gamma-erbium pyrosilicate
functional: r2SCAN meta-GGA
root mean square displacement (RMSD) of Er along the crystallographic a axis at 298 K: 0.075 angstrom
u_rms(Er) along b at 298 K: 0.061 angstrom
u_rms,∥c(Er, 298 K): 0.064 angstrom
root mean square displacement (RMSD) of Si along the crystallographic a axis at 298 K: 0.060 angstrom
u_rms(Si) along b at 298 K: 0.062 angstrom
u_rms,∥c(Si, 298 K): 0.065 angstrom

KHg2O2I in P6222
functional: r2SCAN+rVV10
u_rms,∥c(I, 298 K): 0.192 angstrom
rms displacement of I perpendicular to c at 298 K: 0.145 angstrom

monoclinic ZnBa2SbP in P2_1/m
functional: r2SCAN+rVV10
root mean square displacement (RMSD) of Sb along the crystallographic a axis at 298 K: 0.118 angstrom
u_rms(Sb) along b at 298 K: 0.097 angstrom
u_rms,∥c(Sb, 298 K): 0.125 angstrom
root mean square displacement (RMSD) of P along the crystallographic a axis at 298 K: 0.114 angstrom
u_rms(P) along b at 298 K: 0.105 angstrom
u_rms,∥c(P, 298 K): 0.119 angstrom

Mg2CoCr3S8 in R-3m
functional: r2SCAN meta-GGA
u_rms,∥c(Mg, 298 K): 0.088 angstrom
rms displacement of Mg perpendicular to c at 298 K: 0.092 angstrom
u_rms,∥c(Co, 298 K): 0.070 angstrom
rms displacement of Co perpendicular to c at 298 K: 0.073 angstrom
u_rms,∥c(Cr, 298 K): 0.077 angstrom
rms displacement of Cr perpendicular to c at 298 K: 0.077 angstrom

orthorhombic K2IrCl5·H2O in Pnma
functional: r2SCAN meta-GGA
root mean square displacement (RMSD) of O along the crystallographic a axis at 298 K: 0.135 angstrom
u_rms(O) along b at 298 K: 0.161 angstrom
u_rms,∥c(O, 298 K): 0.158 angstrom
root mean square displacement (RMSD) of H along the crystallographic a axis at 298 K: 0.208 angstrom
u_rms(H) along b at 298 K: 0.186 angstrom
u_rms,∥c(H, 298 K): 0.213 angstrom

NbNiGe in Pnma
functional: r2SCAN meta-GGA
root mean square displacement (RMSD) of Ge along the crystallographic a axis at 298 K: 0.072 angstrom
u_rms(Ge) along b at 298 K: 0.063 angstrom
u_rms,∥c(Ge, 298 K): 0.073 angstrom

orthorhombic CuDyS2 in Pnma
functional: r2SCAN meta-GGA
root mean square displacement (RMSD) of Dy along the crystallographic a axis at 298 K: 0.089 angstrom
u_rms(Dy) along b at 298 K: 0.084 angstrom
u_rms,∥c(Dy, 298 K): 0.096 angstrom
root mean square displacement (RMSD) of Cu along the crystallographic a axis at 298 K: 0.133 angstrom
u_rms(Cu) along b at 298 K: 0.138 angstrom
u_rms,∥c(Cu, 298 K): 0.118 angstrom

orthorhombic GaBF4 in Pnma
functional: r2SCAN meta-GGA
root mean square displacement (RMSD) of Ga along the crystallographic a axis at 298 K: 0.204 angstrom
u_rms(Ga) along b at 298 K: 0.224 angstrom
u_rms,∥c(Ga, 298 K): 0.239 angstrom
root mean square displacement (RMSD) of B along the crystallographic a axis at 298 K: 0.186 angstrom
u_rms(B) along b at 298 K: 0.167 angstrom
u_rms,∥c(B, 298 K): 0.177 angstrom

rhombohedral MoB3 (molybdenum triboride) in R-3m
functional: r2SCAN meta-GGA
u_rms,∥c(Mo, 298 K): 0.044 angstrom
rms displacement of Mo perpendicular to c at 298 K: 0.042 angstrom
u_rms,∥c(B, 298 K): 0.065 angstrom
rms displacement of B perpendicular to c at 298 K: 0.055 angstrom

rhombohedral ordered In1.5Ga0.5O3 in R-3
functional: r2SCAN meta-GGA
u_rms,∥c(In, 298 K): 0.065 angstrom
rms displacement of In perpendicular to c at 298 K: 0.062 angstrom
u_rms,∥c(Ga, 298 K): 0.065 angstrom
rms displacement of Ga perpendicular to c at 298 K: 0.062 angstrom
u_rms,∥c(O, 298 K): 0.075 angstrom
rms displacement of O perpendicular to c at 298 K: 0.072 angstrom

monoclinic Tl2Mg(SeO4)2·6H2O in P2_1/c
functional: r2SCAN meta-GGA
root mean square displacement (RMSD) of H along the crystallographic a axis at 298 K: 0.195 angstrom
u_rms(H) along b at 298 K: 0.197 angstrom
u_rms,∥c(H, 298 K): 0.189 angstrom
root mean square displacement (RMSD) of Se along the crystallographic a axis at 298 K: 0.149 angstrom
u_rms(Se) along b at 298 K: 0.142 angstrom
u_rms,∥c(Se, 298 K): 0.131 angstrom

tetragonal Mg4As2O in I4/mmm
functional: r2SCAN meta-GGA
u_rms,∥c(Mg, 298 K): 0.105 angstrom
rms displacement of Mg perpendicular to c at 298 K: 0.108 angstrom
u_rms,∥c(As, 298 K): 0.077 angstrom
rms displacement of As perpendicular to c at 298 K: 0.086 angstrom
u_rms,∥c(O, 298 K): 0.153 angstrom
rms displacement of O perpendicular to c at 298 K: 0.071 angstrom

orthorhombic NiMg2La in Cmcm
functional: r2SCAN meta-GGA
root mean square displacement (RMSD) of La along the crystallographic a axis at 298 K: 0.118 angstrom
u_rms(La) along b at 298 K: 0.104 angstrom
u_rms,∥c(La, 298 K): 0.108 angstrom
root mean square displacement (RMSD) of Mg along the crystallographic a axis at 298 K: 0.113 angstrom
u_rms(Mg) along b at 298 K: 0.106 angstrom
u_rms,∥c(Mg, 298 K): 0.108 angstrom

CrB-type ZrAl in Cmcm
functional: r2SCAN meta-GGA
root mean square displacement (RMSD) of Zr along the crystallographic a axis at 298 K: 0.071 angstrom
u_rms(Zr) along b at 298 K: 0.070 angstrom
u_rms,∥c(Zr, 298 K): 0.077 angstrom
root mean square displacement (RMSD) of Al along the crystallographic a axis at 298 K: 0.100 angstrom
u_rms(Al) along b at 298 K: 0.074 angstrom
u_rms,∥c(Al, 298 K): 0.067 angstrom

monoclinic Rb6Si2O7 in P2_1/c
functional: r2SCAN meta-GGA
root mean square displacement (RMSD) of O along the crystallographic a axis at 298 K: 0.134 angstrom
u_rms(O) along b at 298 K: 0.120 angstrom
u_rms,∥c(O, 298 K): 0.137 angstrom

triclinic C4H14F2N2O10P2U2 in P-1
functional: r2SCAN+rVV10
root mean square displacement (RMSD) of P along the crystallographic a axis at 298 K: 0.147 angstrom
u_rms(P) along b at 298 K: 0.092 angstrom
u_rms,∥c(P, 298 K): 0.118 angstrom
root mean square displacement (RMSD) of O along the crystallographic a axis at 298 K: 0.163 angstrom
u_rms(O) along b at 298 K: 0.138 angstrom
u_rms,∥c(O, 298 K): 0.167 angstrom

α-dirubidium telluride in Pnma
functional: r2SCAN+rVV10
root mean square displacement (RMSD) of Rb along the crystallographic a axis at 298 K: 0.209 angstrom
u_rms(Rb) along b at 298 K: 0.195 angstrom
u_rms,∥c(Rb, 298 K): 0.186 angstrom
root mean square displacement (RMSD) of Te along the crystallographic a axis at 298 K: 0.193 angstrom
u_rms(Te) along b at 298 K: 0.172 angstrom
u_rms,∥c(Te, 298 K): 0.167 angstrom

orthorhombic TbCoO3 (terbium cobaltate) in Pnma
functional: r2SCAN+U
root mean square displacement (RMSD) of Tb along the crystallographic a axis at 298 K: 0.060 angstrom
u_rms(Tb) along b at 298 K: 0.059 angstrom
u_rms,∥c(Tb, 298 K): 0.063 angstrom
root mean square displacement (RMSD) of Co along the crystallographic a axis at 298 K: 0.051 angstrom
u_rms(Co) along b at 298 K: 0.049 angstrom
u_rms,∥c(Co, 298 K): 0.051 angstrom

MgPd2 in Pnma
functional: r2SCAN meta-GGA
root mean square displacement (RMSD) of Mg along the crystallographic a axis at 298 K: 0.095 angstrom
u_rms(Mg) along b at 298 K: 0.089 angstrom
u_rms,∥c(Mg, 298 K): 0.093 angstrom
root mean square displacement (RMSD) of Pd along the crystallographic a axis at 298 K: 0.086 angstrom
u_rms(Pd) along b at 298 K: 0.083 angstrom
u_rms,∥c(Pd, 298 K): 0.087 angstrom

AgGa(SeO4)2 in C2/m
functional: r2SCAN meta-GGA
root mean square displacement (RMSD) of Se along the crystallographic a axis at 298 K: 0.100 angstrom
u_rms(Se) along b at 298 K: 0.077 angstrom
u_rms,∥c(Se, 298 K): 0.086 angstrom
root mean square displacement (RMSD) of O along the crystallographic a axis at 298 K: 0.133 angstrom
u_rms(O) along b at 298 K: 0.130 angstrom
u_rms,∥c(O, 298 K): 0.117 angstrom

rhombohedral Ca2P2Se6 in R-3
functional: r2SCAN+rVV10
u_rms,∥c(Ca, 298 K): 0.178 angstrom
rms displacement of Ca perpendicular to c at 298 K: 0.112 angstrom
u_rms,∥c(P, 298 K): 0.121 angstrom
rms displacement of P perpendicular to c at 298 K: 0.103 angstrom
u_rms,∥c(Se, 298 K): 0.142 angstrom
rms displacement of Se perpendicular to c at 298 K: 0.123 angstrom

orthorhombic Al2MnTeO8 in Cmmm
functional: r2SCAN+U
root mean square displacement (RMSD) of Te along the crystallographic a axis at 298 K: 0.042 angstrom
u_rms(Te) along b at 298 K: 0.050 angstrom
u_rms,∥c(Te, 298 K): 0.041 angstrom
root mean square displacement (RMSD) of O along the crystallographic a axis at 298 K: 0.066 angstrom
u_rms(O) along b at 298 K: 0.067 angstrom
u_rms,∥c(O, 298 K): 0.057 angstrom

Mg2InSbN4 in Pmn21
functional: r2SCAN meta-GGA
root mean square displacement (RMSD) of Mg along the crystallographic a axis at 298 K: 0.074 angstrom
u_rms(Mg) along b at 298 K: 0.072 angstrom
u_rms,∥c(Mg, 298 K): 0.077 angstrom
root mean square displacement (RMSD) of In along the crystallographic a axis at 298 K: 0.066 angstrom
u_rms(In) along b at 298 K: 0.072 angstrom
u_rms,∥c(In, 298 K): 0.072 angstrom

monoclinic CaO2 (calcium dioxide) in C2/c
functional: r2SCAN meta-GGA
root mean square displacement (RMSD) of Ca along the crystallographic a axis at 298 K: 0.080 angstrom
u_rms(Ca) along b at 298 K: 0.077 angstrom
u_rms,∥c(Ca, 298 K): 0.079 angstrom
root mean square displacement (RMSD) of O along the crystallographic a axis at 298 K: 0.090 angstrom
u_rms(O) along b at 298 K: 0.090 angstrom
u_rms,∥c(O, 298 K): 0.086 angstrom